Simulation summary

amorphous In2O3, In atom (bonded to 6 O; 2.86 Å from the defect) at interstitial H (charge -1; as a hydroxyl; nearest metals In at 2.6 Å, In at 2.7 Å, In at 2.8 Å, In at 2.8 Å and In at 2.9 Å) | LAK on r2SCAN geometries (remark: such values missed their lab check, which had only other elements; a learned potential made the glass; metals trap two of the electrons, and in HSE06 such forms are almost never as stable as charge +1; includes a lasting rearrangement of the glass) | ¹¹⁵In quadrupole coupling C_Q (eQV_zz/h) -100 MHz
In-Ga-Zn oxide (amorphous, 5:1:3 metal atomic ratio), In atom (bonded to 6 O at 2.11 to 2.49 Å), undefected host, quenched structure no. 5 | r2SCAN with semicore states (remark: such values missed their lab check, which had only other elements; a learned potential made the glass) | ¹¹⁵In quadrupole coupling C_Q (eQV_zz/h) 360 MHz
amorphous In-Ga-O with In:Ga = 2:1, In atom (bonded to 6 O; 3.02 Å from the defect) at an O vacancy holding one H (charge -1; as H on metal; the missing O was bonded to 2 In and 1 Ga; nearest metals Ga at 1.5 Å, In at 2.0 Å, In at 2.6 Å, In at 3.2 Å and Ga at 3.2 Å) | HSE06 on r2SCAN geometries (remark: such values missed their lab check, which had only other elements; a learned potential made the glass; it may ionize in a larger cell; metals trap two of the electrons, and in HSE06 such forms are almost never as stable as charge +1) | ¹¹⁵In quadrupole coupling C_Q (eQV_zz/h) 245 MHz
amorphous In-Zn-O with In:Zn = 1:5, In atom (bonded to 5 O at 2.07 to 2.32 Å), undefected host, quenched structure no. 4 | r2SCAN with semicore states (remark: such values missed their lab check, which had only other elements; a learned potential made the glass) | ¹¹⁵In quadrupole coupling C_Q (eQV_zz/h) -296 MHz
amorphous In-Ga-Zn oxide (In:Ga:Zn = 3:1:1), In atom (bonded to 5 O; to 6 O without the defect; 2.61 Å from the defect) at an O vacancy with one H 2.2 Å away (charge -1; as H on metal; the missing O was bonded to 4 In; the metals nearest to the vacant site are In at 1.8 Å, In at 2.0 Å, In at 2.4 Å, In at 2.6 Å and In at 3.7 Å) | HSE06 on r2SCAN geometries (remark: such values missed their lab check, which had only other elements; a learned potential made the glass; it may ionize in a larger cell; metals trap two of the electrons, and in HSE06 such forms are almost never as stable as charge +1) | ¹¹⁵In quadrupole coupling C_Q (eQV_zz/h) -219 MHz
amorphous In-Ga-Zn oxide (In:Ga:Zn = 2:3:1), In atom (bonded to 4 O and 1 H; to 5 O without the defect; 2.20 Å from the defect) at an O vacancy holding one H (charge -1; as H on metal; the missing O was bonded to 3 In and 1 Ga; nearest metals Ga at 2.0 Å, In at 2.3 Å, In at 2.3 Å, In at 2.4 Å and Ga at 2.8 Å) | DFT-r2SCAN (remark: such values missed their lab check, which had only other elements; a learned potential made the glass; it may ionize in a larger cell; metals trap two of the electrons, and in HSE06 such forms are almost never as stable as charge +1; includes a lasting rearrangement of the glass) | ¹¹⁵In quadrupole coupling C_Q (eQV_zz/h) -94 MHz | EFG asymmetry parameter η 0.76
amorphous In-Zn-O with In:Zn = 2:1, In atom (bonded to 6 O; 3.57 Å from the defect) at interstitial H (charge -1; as H on metal; nearest metals In at 1.9 Å, In at 2.0 Å, Zn at 2.5 Å, Zn at 2.8 Å and In at 3.0 Å) | HSE06 on r2SCAN geometries (remark: such values missed their lab check, which had only other elements; a learned potential made the glass; usually not the lowest form at this charge) | ¹¹⁵In quadrupole coupling C_Q (eQV_zz/h) 163 MHz
In-Ga-Zn oxide (amorphous, 1:3:6 metal atomic ratio), In atom (bonded to 5 O; 3.47 Å from the defect) at interstitial H (charge +1; as a hydroxyl; nearest metals Zn at 2.3 Å, Ga at 2.5 Å, Ga at 2.6 Å, Zn at 2.7 Å and Ga at 3.1 Å) | LAK on r2SCAN geometries (remark: such values missed their lab check, which had only other elements; a learned potential made the glass) | ¹¹⁵In quadrupole coupling C_Q (eQV_zz/h) 248 MHz
amorphous In-Ga-Zn oxide (In:Ga:Zn = 10:1:1), In atom (bonded to 5 O; 2.82 Å from the defect) at an O vacancy (charge 0; the missing O was bonded to 3 In and 1 Ga; nearest metals Ga at 1.5 Å, In at 2.2 Å, In at 2.2 Å, In at 2.8 Å and In at 3.6 Å) | LAK on r2SCAN geometries (remark: such values missed their lab check, which had only other elements; a learned potential made the glass; the structure isn't a minimum in HSE06; includes a lasting rearrangement of the glass; the sign means little, as η is near 1) | ¹¹⁵In quadrupole coupling C_Q (eQV_zz/h) 196 MHz
amorphous In-Ga-Zn oxide (In:Ga:Zn = 3:2:1), In atom (bonded to 5 O and 1 H; to 5 O without the defect; 2.17 Å from the defect) at interstitial H (charge -1; as H on metal; nearest metals In at 1.9 Å, In at 2.2 Å, In at 2.7 Å, In at 2.8 Å and Ga at 2.9 Å) | LAK on r2SCAN geometries (remark: such values missed their lab check, which had only other elements; a learned potential made the glass; usually not the lowest form at this charge) | ¹¹⁵In quadrupole coupling C_Q (eQV_zz/h) -189 MHz
amorphous In-Zn-O with In:Zn = 1:1, In atom (bonded to 6 O; 3.60 Å from the defect) at an O vacancy (charge 0; the missing O was bonded to 2 In and 2 Zn; nearest metals In at 1.7 Å, In at 2.0 Å, Zn at 2.1 Å, Zn at 2.5 Å and In at 3.6 Å) | DFT-r2SCAN (remark: such values missed their lab check, which had only other elements; a learned potential made the glass) | ¹¹⁵In quadrupole coupling C_Q (eQV_zz/h) -200 MHz | EFG asymmetry parameter η 0.80
In-Ga-Zn oxide (amorphous, 4:1:1 metal atomic ratio), In atom (bonded to 6 O; 2.76 Å from the defect) at interstitial H (charge -1; as H on metal; nearest metals Ga at 1.6 Å, In at 2.8 Å, In at 3.1 Å, In at 3.3 Å and Ga at 3.3 Å) | DFT-r2SCAN (remark: such values missed their lab check, which had only other elements; a learned potential made the glass; usually not the lowest form at this charge) | ¹¹⁵In quadrupole coupling C_Q (eQV_zz/h) 169 MHz | EFG asymmetry parameter η 0.53
amorphous In-Ga oxide (In:Ga = 1:1), In atom (neighbours O at 2.15, 2.15, 2.16, 2.26, 2.30 and 2.37 Å; nearest metal Ga at 3.04 Å; 3.56 Å from the defect) at interstitial H (charge +1; as a hydroxyl; nearest metals Ga at 2.4 Å, Ga at 2.4 Å, In at 2.8 Å, In at 2.9 Å and Ga at 3.0 Å) | LAK on r2SCAN geometries (remark: such values missed their lab check, which had only other elements; a learned potential made the glass; includes a lasting rearrangement of the glass) | ¹¹⁵In quadrupole coupling C_Q (eQV_zz/h) 129 MHz | EFG asymmetry parameter η 0.84
In-Ga-Zn oxide (amorphous, 3:1:2 metal atomic ratio), In atom (bonded to 5 O; 3.92 Å from the defect) at an O vacancy holding two H (charge +2; as one H on metal and a hydroxyl; the missing O was bonded to 4 In; nearest metals In at 2.1 Å, In at 2.3 Å, In at 2.3 Å, In at 2.6 Å and Ga at 3.5 Å) | DFT-r2SCAN (remark: such values missed their lab check, which had only other elements; a learned potential made the glass) | ¹¹⁵In quadrupole coupling C_Q (eQV_zz/h) -191 MHz | EFG asymmetry parameter η 0.60
amorphous In-Ga-Zn oxide (In:Ga:Zn = 1:4:1), In atom (bonded to 6 O at 2.07 to 2.33 Å), defect-free, quenched sample 7 | r2SCAN with semicore states (remark: such values missed their lab check, which had only other elements; a learned potential made the glass) | ¹¹⁵In quadrupole coupling C_Q (eQV_zz/h) 109 MHz
amorphous In-Zn-O with In:Zn = 5:1, In atom (bonded to 6 O; 3.77 Å from the defect) at an O vacancy (charge +2; the missing O was bonded to 4 In; nearest metals In at 2.4 Å, In at 2.4 Å, In at 2.5 Å, In at 2.6 Å and Zn at 3.7 Å) | DFT-r2SCAN (remark: such values missed their lab check, which had only other elements; a learned potential made the glass; the sign means little, as η is near 1) | ¹¹⁵In quadrupole coupling C_Q (eQV_zz/h) 223 MHz | EFG asymmetry parameter η 0.98